First-principles data

Crystal  Space group  Case  Functional  Remark  Result
cubic boron nitride  -  (111)-plane biaxial strain: +2%, cell clamped out of plane  PBEsol  -  E(ε) − E(0) 14.79 meV/atom; mean in-plane normal stress in the tension-positive convention 19.67 GPa
intermetallic TiCoNi  I4mm, tetragonal  at a pressure of 7.5 GPa  r2SCAN  -  average volume per atom 11.9 Å³ per atom
Ac2SiI2  P-3m1  +2% biaxial strain in the (0001) plane  LDA  -  m_e* 0.29 mₑ
intermetallic Nb₆Cr₂Sn  Imm2, orthorhombic  biaxial ε_∥ = -3%, (001) plane  PBEsol  -  power reflection coefficient at 589 nm 62.73 %; optical constant n at 589 nm 3.368; imaginary part of the refractive index at 589 nm 4.131; optical constant n at 193 nm 1.136; imaginary part of the refractive index at 193 nm 2.731
intermetallic FeCoNi₃  R3m, rhombohedral  -  PBEsol  -  formation energy per atom 0.00 eV/atom
strontium cadmium phosphide (Sr₃Cd₂P₄)  C2/m, monoclinic  -  PET-MAD-S 1.6 (machine-learned potential)  -  modulus of rigidity (Hill average) 31.16 GPa; E_VRH 77.68 GPa; isotropic Poisson ratio (VRH) 0.247; polycrystalline longitudinal elastic wave velocity v_l 4.515 km/s; polycrystalline transverse sound velocity 2.619 km/s; Debye characteristic temperature from elastic data 296.6 K
RuO₄ (ruthenium tetraoxide)  C2/c, monoclinic  biaxial ε_∥ = +2%, (001) plane  TASK  -  calculated band gap 2.93 eV
scandium iron gallium germanide (Sc₃FeGa₃Ge₂)  P6̄2m, hexagonal  biaxial ε_∥ = -2%, (101̄0) plane  PBEsol  -  average volume per atom 16.2 Å³ per atom
C₁₀F₈N₂  P2₁/c, monoclinic  -  r2SCAN+rVV10+SOC  doubtful  harmonic mean of the directional hole effective masses 2.412 mₑ
TiSiC₂  P6₃mc, hexagonal  same cell size and shape as HfSiC₂  GLLB-SC  -  m_e* 0.88 mₑ
SnPt2SeS2  C2/m  -  r2SCAN  -  theoretical density 8.536 g/cm3; mean distance to the closest neighbouring atom 2.454 Å; unit-cell edge length a 13.67 Å; b 7.078 Å; c-axis lattice parameter 5.272 Å; β angle of the conventional unit cell 95.83 degrees
Ge₇Si  P4̄3m, cubic  -  LDA  -  average volume per atom 21.5 Å³ per atom
intermetallic Ti₂WFe₃  P4/mmm, tetragonal  -  MACE-MPA-0 (machine-learned potential)  -  bulk modulus B 179 GPa
HfTaNb  P3m1  -  MS1  -  near-Fermi-level density of states (DOS, window half-width ≈ 0.2 eV) 1.229 states/eV per atom; average Fermi velocity 3.187 10⁵ m/s
indium gallium aluminum arsenide (In₂Ga₃AlAs₆)  C222, orthorhombic  biaxial ε_∥ = -1.5%, (001) plane  HSE06  -  distance from Al to its farthest first-shell neighbor 2.455 Å; strain perpendicular to the (001) plane 1.443 %
Ti₄Si₂CN  P3̄m1, trigonal  -  PBEsol  -  average volume per atom 12.3 Å³ per atom
intermetallic Ta₄WMo₃  C2/m, monoclinic  -  MACE-MPA-0 (machine-learned potential)  -  average volume per atom 16.9 Å³ per atom
SrCaSe4  C2/m  -  SevenNet-l3i5 (machine-learned potential)  -  average volume per atom 28.7 Å³ per atom
C₇H₄BrNS  P2₁, monoclinic  at a pressure of 1.5 GPa  rVV10  -  harmonic mean of the directional hole effective masses 2.554 mₑ
C6H11NO2  P-1  +1.5% uniaxial strain along [010], other dimensions held  PET-MAD-S 1.6+D3(BJ) (machine-learned potential)  -  E(ε) − E(0) -0.110 meV/atom
Ni4Co2AuIn3  Pm  +1.5% biaxial strain in the (001) plane, other dimensions held  HSE06  -  calculated band gap 0.00 eV
intermetallic Hf₄Ta₄MnRu₇  P4̄3m, cubic  -  OFR2  -  average volume per atom 15.8 Å³ per atom
intermetallic HfMnCoPt  Pmmm, orthorhombic  -  PBEsol  -  average volume per atom 14.3 Å³ per atom
barium copper bismuth sulfide (BaCuBiS₃)  P2₁/m, monoclinic  ε_[010] = +1.5%, uniaxial  GW (G₀W₀@r2SCAN)  -  calculated band gap 1.39 eV
Cd3MgSSe3  P3m1  -  PET-MAD-S 1.6 (machine-learned potential)  -  modulus of rigidity (Hill average) 16.83 GPa; E_VRH 45.47 GPa; elastic stiffness constant C11 74.05 GPa; elastic stiffness constant C12 40.53 GPa; elastic stiffness constant C13 36.33 GPa; elastic stiffness constant C33 82.42 GPa
Li2MoF6  P312  -1% biaxial strain in the (0001) plane  rSCAN  -  net magnetic moment μ 0.22 Bohr magnetons per atom
zirconium ruthenium aluminum carbide (Zr₄RuAlC₂)  P6̄m2, hexagonal  at a pressure of 4 GPa  r2SCAN  -  ΔV/V_0 -2.511 %
manganese copper cobalt selenide (Mn₂CuCoSe₄)  P4̄2m, tetragonal  -  mBEEF  -  calculated band gap 0.00 eV
InAl₅NSb₅  P3m1, trigonal  -  HSE06  -  calculated band gap 0.00 eV
cesium calcium bismuth bromide (CsCaBiBr₆)  P3̄1m, trigonal  -  r2SCAN+rVV10  -  calculated band gap 1.20 eV
InGaAl₈As₄Bi₆  Pm, monoclinic  same cell size and shape as InGaAl₈As₄Sb₆  TPSS  -  power reflection coefficient at 589 nm 41.03 %; optical constant n at 589 nm 4.307; imaginary part of the refractive index at 589 nm 1.026; optical constant n at 193 nm 0.909; imaginary part of the refractive index at 193 nm 2.307
hafnium niobium telluride (Hf₂NbTe₆)  C2/m, monoclinic  -  vdW-DF  doubtful: it includes the strain energy of another functional's geometry  formation energy per atom -0.62 eV/atom